{"formula": "a-InGaZnO4 (cooling rate 3 K/ps)", "case": "H atom (neighbours Zn at 1.70 Å (which has 4 O), Zn at 1.83 Å (5 O); nearest O at 2.48 and 2.57 Å) at interstitial H (charge 0; as H on metal; nearest metals Zn at 1.7 Å, Zn at 1.8 Å, Ga at 2.9 Å, Zn at 3.4 Å and Zn at 3.5 Å)", "xc": "r2SCAN meta-GGA", "remark": "a learned potential made the glass; this form is never the stable one in HSE06", "A_iso(¹H) [MHz]": 674, "¹H HFCC (smallest-magnitude principal component) [MHz]": 672, "intermediate-magnitude principal value of the ¹H hyperfine tensor [MHz]": 673, "¹H A-tensor principal value (largest by absolute value) [MHz]": 676}
{"formula": "In-Ga-Zn oxide (amorphous, 5:1:6 metal atomic ratio)", "case": "H atom (neighbours Zn at 1.75 Å (which has 3 O), Zn at 1.89 Å (3 O); nearest O at 2.49 and 2.60 Å; H at 1.96 Å) with the most spin in its sphere at an O vacancy holding two H (charge +1; as two H on metals; the missing O was bonded to 4 Zn; nearest metals Zn at 1.8 Å, Zn at 1.9 Å, Zn at 1.9 Å, Zn at 2.1 Å and Ga at 3.5 Å)", "xc": "r2SCAN meta-GGA", "remark": "a learned potential made the glass; the structure isn't a minimum in HSE06; this form is never the stable one in HSE06", "A_iso(¹H) [MHz]": 686, "¹H HFCC (smallest-magnitude principal component) [MHz]": 684, "intermediate-magnitude principal value of the ¹H hyperfine tensor [MHz]": 685, "¹H A-tensor principal value (largest by absolute value) [MHz]": 690}
{"formula": "Ga2O3 in the amorphous state", "case": "H atom (neighbours Ga at 1.52 Å (which has 4 O); nearest O at 2.35 and 2.52 Å) at an O vacancy holding one H (charge 0; as H on metal; the missing O was bonded to 3 Ga; nearest metals Ga at 1.8 Å, Ga at 1.8 Å, Ga at 2.5 Å, Ga at 3.1 Å and Ga at 3.4 Å)", "xc": "LAK on r²SCAN geometries", "remark": "not checked against measurements; a learned potential made the glass; this form is never the stable one in HSE06", "A_iso(¹H) [MHz]": 31.4, "¹H HFCC (smallest-magnitude principal component) [MHz]": 29.2, "intermediate-magnitude principal value of the ¹H hyperfine tensor [MHz]": 30.1, "¹H A-tensor principal value (largest by absolute value) [MHz]": 34.8}
{"formula": "In-Ga-Zn oxide (amorphous, 4:1:1 metal atomic ratio)", "case": "H atom (neighbours Zn at 1.74 Å (which has 4 O), In at 2.08 Å (5 O), In at 2.09 Å (5 O); nearest O at 2.58 and 2.72 Å) at an O vacancy holding one H (charge 0; as H on metal; the missing O was bonded to 3 In and 1 Zn; nearest metals Zn at 1.6 Å, In at 2.1 Å, In at 2.2 Å, In at 3.6 Å and In at 3.6 Å)", "xc": "r2SCAN meta-GGA", "remark": "not checked against measurements; a learned potential made the glass; this form is never the stable one in HSE06", "A_iso(¹H) [MHz]": 8.7, "¹H HFCC (smallest-magnitude principal component) [MHz]": 8.0, "intermediate-magnitude principal value of the ¹H hyperfine tensor [MHz]": 8.2, "¹H A-tensor principal value (largest by absolute value) [MHz]": 10.0}